First-principles data

| Formula | Space group | Functional | Theoretical difference between the minimum direct gap and the fundamental gap with the TASK functional [eV] |
|---|---|---|---|
| Ba₃Y₄O₉ | R3 | TASK | 0.07 |
| GaTeCl | Pnnm | TASK | 0.14 |